Computed values

ZnEt2 adsorbed on TiN(111), with a full layer of O in the places of the next N, and H on one O in three (coverage 0.62 per nm², intact) was studied in vdW-DF2 (remark: not checked against measurements; an idealized termination), where its adsorption energy (negative if bound) equals -0.56 eV.
polar orthorhombic (Pca21) ZrO2 with Zn on 3.12% of the cation sites and W on 3.12% of the cation sites (stress-free, one quasi-random Zr30ZnWO64 cell, single domain, axis 1 the long one and 3 along the polarization as counted from fluorite) was studied in LDA (remark: not checked against measurements), where its elastic constant C44 equals 81 GPa, its elastic constant C55 equals 88 GPa and its elastic constant C66 equals 115 GPa.
Within HSE06, the peroxide state of self-trapped holes (charge +2) in amorphous In-Ga oxide with cation ratio In:Ga = 2:1 (mean over sites at the top of the valence band, Fermi level at the conduction band minimum, against the perfect film) (remark: a learned potential made the glass; not checked against measurements, and a related check on crystals missed) is found to have a formation energy (charge +2) of 2.57 eV.
The etch step (*N)2(*NH)SiCl + HF(g) → (*N)2(*NH)SiF + HCl(g) (HF replacing Cl) on β-Si3N4(0001) slab covered with 6.0 Cl/nm² and 6.0 NH/nm² (1.50 nm² cell) was studied in transition-state theory on HSE06-D3(BJ)//r2SCAN+rVV10 (remark: r2SCAN+rVV10 missed its lab check on barriers), where its log10 of the rate of crossing the barrier in s⁻¹ (from the gas at 1 Torr, per free site, 25 °C) equals -25.0, its log10 of the rate of crossing the barrier in s⁻¹ (from the gas at 1 Torr, per free site, 250 °C) equals -13.2, its log10 of the rate of crossing the barrier in s⁻¹ (from the gas at 1 Torr, per free site, 600 °C) equals -6.8 and its log10 of the rate constant of crossing the barrier in s⁻¹ (from the adsorbed state, 25 °C) equals -18.7.
Within HSE06 on r2SCAN geometries, an O atom (bonded to 3 In; 3.31 Å from the defect) at interstitial H (charge -1; as a hydroxyl; nearest metals Ga at 2.5 Å, In at 2.8 Å, Zn at 2.8 Å, Zn at 3.2 Å and Ga at 3.3 Å) in amorphous In-Ga-Zn oxide (In:Ga:Zn = 3:1:2) (remark: such values missed their lab check; a learned potential made the glass; it may ionize in a larger cell; metals trap two of the electrons, and in HSE06 such forms are almost never as stable as charge +1) is found to have a quadrupole coupling C_Q of ¹⁷O of 4.59 MHz.
An O atom (of a hydroxyl; neighbours Ga at 1.86 Å (which has 4 O), In at 2.31 Å (6 O), Zn at 2.39 Å (5 O); H at 0.973 Å; 0.97 Å from the defect) at interstitial H (charge +1; as a hydroxyl; nearest metals Ga at 2.4 Å, In at 2.5 Å, Zn at 2.8 Å, Ga at 2.9 Å and In at 3.4 Å) in non-crystalline In–Ga–Zn oxide with [In]:[Ga]:[Zn] = 2:2:1 (1 eV broadening, energy scale calibrated to ZnO's measured peak) was studied in LAK with a full core hole on r2SCAN geometries (remark: such values missed their lab check; a learned potential made the glass), where its onset of the O K-edge absorption (where the cross-section reaches 0.25 Mb) equals 533.54 eV, its centroid of the O K-edge absorption (over 528 to 548 eV) equals 539.46 eV, its peak energy of the O K-edge absorption (1st of 3 peaks) equals 535.7 eV, its peak energy of the O K-edge absorption (2nd of 3 peaks) equals 538.5 eV and its peak energy of the O K-edge absorption (3rd of 3 peaks) equals 541.4 eV.
Within harmonic transition-state theory on RPBE//rev-vdW-DF2, the reaction AlH2(dmap)* → AlH2* + dmap* on Al-terminated θ-CuAl2(001) (dmap: 1-dimethylamino-2-propoxide) (remark: DFT didn't follow the whole path) is found to have a log10 of the forward rate constant in s⁻¹ (200 °C) of -1.0, a log10 of the forward rate constant in s⁻¹ (300 °C) of 1.5, a log10 of the forward rate constant in s⁻¹ (400 °C) of 3.3, a log10 of the backward rate constant in s⁻¹ (300 °C, per site at unit coverages) of 5.0 and a log10 of the reaction probability per collision from the gas (300 °C) of -7.8.
An O atom (neighbours Zn at 1.93 Å (which has 3 O), Zn at 2.02 Å (4 O), In at 2.10 Å (5 O), In at 2.25 Å (6 O); 2.25 Å from the defect) at an O vacancy (charge +2; the missing O was bonded to 1 In and 3 Zn; nearest metals Zn at 1.9 Å, Zn at 2.1 Å, In at 2.6 Å, Zn at 2.9 Å and Ga at 3.3 Å) in a-InGaZnO4 (cooling rate 270 K/ps) was studied in LAK ΔSCF on r2SCAN geometries (remark: not checked against measurements; a learned potential made the glass; includes a lasting rearrangement of the glass; without the cell's charged background, about 0.2 eV higher per unit of positive charge), where its core-level O 1s binding-energy shift (relative to its element's mean in the defect-free film) equals 0.39 eV.